[r2SCAN] strontium iridium arsenide (SrIrAs) (No. 198): mean Bader charge (Sr) = 1.41 e, mean Bader charge (Ir) = -1.04 e, mean Bader charge (As) = -0.38 e
[r2SCAN+rVV10] Cs3 O4 Sb1 (No. 62): mean Bader charge (Cs) = 0.85 e, mean Bader charge (Sb) = 2.71 e, mean Bader charge (O) = -1.32 e
[r2SCAN] In1 P2 Sc6 Se3 (No. 12): mean Bader charge (Sc) = 1.62 e, mean Bader charge (In) = -1.54 e, mean Bader charge (P) = -1.92 e, mean Bader charge (Se) = -1.44 e
[r2SCAN] manganese platinum antimonide (MnPt7Sb2) (No. 139): mean Bader charge (Mn) = 1.14 e, mean Bader charge (Pt) = -0.44 e, mean Bader charge (Sb) = 0.98 e
[r2SCAN] Fe2 Nd2 O3 Se2 (No. 139): mean Bader charge (Nd) = 2.12 e, mean Bader charge (Fe) = 1.14 e, mean Bader charge (O) = -1.37 e, mean Bader charge (Se) = -1.21 e
[r2SCAN] As3 In1 O9 (No. 9): mean Bader charge (In) = 2.13 e, mean Bader charge (As) = 2.87 e, mean Bader charge (O) = -1.19 e
[r2SCAN] Sc2CuIn intermetallic (No. 225): mean Bader charge (Sc) = 1.46 e, mean Bader charge (Cu) = -1.22 e, mean Bader charge (In) = -1.70 e
[r2SCAN] Sr3ZnSn3 (C2/m): mean Bader charge (Sr) = 1.34 e, mean Bader charge (Zn) = -0.27 e, mean Bader charge (Sn) = -1.24 e
[r2SCAN] GaSnAsO6 (P-31c): mean Bader charge (Ga) = 2.04 e, mean Bader charge (Sn) = 2.65 e, mean Bader charge (As) = 2.92 e, mean Bader charge (O) = -1.27 e
[r2SCAN+rVV10] potassium cadmium uranium telluride (KCdUTe3) (No. 11): mean Bader charge (K) = 0.82 e, mean Bader charge (Cd) = 0.49 e, mean Bader charge (U) = 1.70 e, mean Bader charge (Te) = -1.00 e
[r2SCAN+rVV10] thallium calcium plutonium sulfide (Tl3CaPu2S6) (No. 12): mean Bader charge (Tl) = 0.60 e, mean Bader charge (Ca) = 1.51 e, mean Bader charge (Pu) = 1.90 e, mean Bader charge (S) = -1.18 e
[r2SCAN] zirconium palladium phosphide (Zr3Pd4P4) (No. 6): mean Bader charge (Zr) = 1.74 e, mean Bader charge (Pd) = -0.38 e, mean Bader charge (P) = -0.93 e
[r2SCAN] lanthanum nickel silver silicide (La2Ni4AgSi3) (No. 115): mean Bader charge (La) = 1.55 e, mean Bader charge (Ni) = -0.51 e, mean Bader charge (Ag) = -0.33 e, mean Bader charge (Si) = -0.24 e
[r2SCAN] Co8Al intermetallic (No. 139): mean Bader charge (Co) = -0.23 e, mean Bader charge (Al) = 1.86 e
[r2SCAN] Ba2Ti11O24 (P1): mean Bader charge (Ba) = 1.70 e, mean Bader charge (Ti) = 2.33 e, mean Bader charge (O) = -1.21 e
[r2SCAN] YAl intermetallic (No. 63): mean Bader charge (Y) = 1.33 e, mean Bader charge (Al) = -1.33 e
[r2SCAN] strontium tantalum oxide (Sr4Ta2O9) (No. 14): mean Bader charge (Sr) = 1.62 e, mean Bader charge (Ta) = 2.96 e, mean Bader charge (O) = -1.38 e
[r2SCAN] cubic zirconium oxide sulfide: mean Bader charge (Zr) = 2.47 e, mean Bader charge (O) = -1.30 e, mean Bader charge (S) = -1.17 e
[r2SCAN] titanium tungsten boride (TiW4B6) (No. 65): mean Bader charge (Ti) = 1.53 e, mean Bader charge (W) = 0.79 e, mean Bader charge (B) = -0.78 e
[r2SCAN+rVV10] cesium nickel selenide (Cs2Ni3Se4) (No. 69): mean Bader charge (Cs) = 0.77 e, mean Bader charge (Ni) = 0.34 e, mean Bader charge (Se) = -0.64 e
[r2SCAN] Cr1 La4 O1 Se6 (No. 31): mean Bader charge (La) = 1.90 e, mean Bader charge (Cr) = 1.08 e, mean Bader charge (O) = -1.38 e, mean Bader charge (Se) = -1.22 e
[r2SCAN+U] Ca1 Fe1 La1 O6 V1 (No. 7): mean Bader charge (Ca) = 1.61 e, mean Bader charge (La) = 2.16 e, mean Bader charge (Fe) = 1.91 e, mean Bader charge (V) = 2.21 e, mean Bader charge (O) = -1.31 e
[r2SCAN] strontium calcium plutonium nitride (SrCa3Pu2N6) (No. 12): mean Bader charge (Sr) = 1.43 e, mean Bader charge (Ca) = 1.46 e, mean Bader charge (Pu) = 2.05 e, mean Bader charge (N) = -1.65 e
[r2SCAN] O6 Sn1 Te1 Zn1 (No. 163): mean Bader charge (Zn) = 1.40 e, mean Bader charge (Sn) = 2.65 e, mean Bader charge (Te) = 3.47 e, mean Bader charge (O) = -1.25 e